{"formula": "rock-salt silver monochloride", "sg": "Fm-3m, No. 225", "experimental value": "density 5.56 g/cm³ (cerargyrite, given as specific gravity), a = 5.56 Å (NaCl type)", "xc": "DFT (PBEsol)", "D_calc [g/cm³]": 5.882, "average nearest-neighbour interatomic distance [Å]": 2.725, "unit-cell edge length a [Å]": 5.449, "mean bond length between the Ag site and its 6 nearest neighbours [Å]": 2.725}
{"formula": "tetragonal Ta3Be2", "sg": "P4/mbm, No. 127", "experimental value": "density 13.27 g/cm³ (X-ray density), a = 6.5, c = 3.32 Å (U3Si2 type)", "xc": "DFT (PBEsol)", "D_calc [g/cm³]": 13.47, "average nearest-neighbour interatomic distance [Å]": 2.358, "unit-cell edge length a [Å]": 6.459, "c lattice constant [Å]": 3.315, "average first-shell bond length around the Be site [Å]": 2.081}